Simulation summary

With HSE06, we obtain for PtSnS (Pca2₁, no. 29) a calculated band gap of 1.0 eV.